Calculated properties

| Formula | Space group | Case | Method | Remark | Result |
|---|---|---|---|---|---|
| gas-phase dissociative electron attachment e⁻ + GaMe(nBu) → Ga(nBu) + CH3⁻ | - | - | B2GP-PLYP-D3(BJ)//ωB97X-D3(BJ) | not checked against measurements | reaction threshold energy from thermochemistry at 0 K 1.48 eV |
| bond scission of adsorbed CCHCHCHCHC that gives CCHCHCCHC* and H* on rhodium (111) | - | - | harmonic transition-state theory on r2SCAN+rVV10//rev-vdW-DF2 | the same calculation in rev-vdW-DF2 missed its lab check on barriers; the slab's lower magnetic state isn't used | log₁₀ of the forward rate constant kf (s⁻¹) at 200 °C 5.3; log₁₀ of the forward rate constant kf (s⁻¹) at 300 °C 6.8; log₁₀ of the forward rate constant kf (s⁻¹) at 400 °C 7.9; log10(k_rev/s⁻¹) at 300 °C, per site at unit coverages 6.0 |
| P substituting for Al at the coincidence interface of RuAl(110) with Si-terminated 3C-SiC(111) | - | Al replaced by a solute atom 1.4 Å from the interface, coverage one solute per 1.64 nm², 13 and 20 surface cells matched, relative rotation 16.1°, SiC strained 0.8% and -1.3% | r2SCAN meta-GGA | not checked against measurements; an idealized interface, with no sites tried inside the SiC; the host has moments that may be an artifact | segregation energy E_seg (zero: solute substituting in bulk RuAl, negative: bound) -0.52 eV |
| pristine Cu(111) | - | F atom (bonded to Al) of intact adsorbed AlF3, adsorbate coverage of 1.14 per nm² | r2SCAN ΔSCF on r2SCAN+rVV10 geometries | its lab check passed, but had no case like this | Fermi-referenced F 1s XPS binding energy calibrated to a single measured peak 684.22 eV |
| RuAl(110) (clean surface) | - | Hf atom (bonded to 4 I, and to 2 Ru and 2 Al of the surface) of intact adsorbed HfI4, adsorbate coverage of 1.00 per nm² | r2SCAN on r2SCAN+rVV10 geometries | partly dissociated, with a bond stretched by over 18% | ground-state Bader charge of Hf 1.51 e; Bader charge of Hf with the core hole (hole charge included) 1.05 e; Bader electrons gained by the adsorbate upon core-hole creation (overestimates the charge transfer) 1.28 |
| (31-42) twin boundary of hexagonal close-packed Zr | - | - | r2SCAN meta-GGA | r2SCAN puts another bulk phase lower; may depend on the cell's size; the boundary is a wide layer | distance from the centre of the largest interstitial void to the nearest atomic nucleus 2.29 Å |
| nickel monoaluminide | Pm-3m, cubic | isolated 0.72 nm thick (100) slab, 5-layer slab, Al-terminated on both sides | PBEsol on rescaled r2SCAN geometries | this method missed its lab check on elements' work functions | work function Φ 3.99 eV |
| gaseous Ta(NEtMe)2 | - | name: bis(ethylmethylamido)tantalum | r2SCAN-D4//ωB97X-D3(BJ) | - | ΔE_elec (quartet − doublet) 0.12 eV |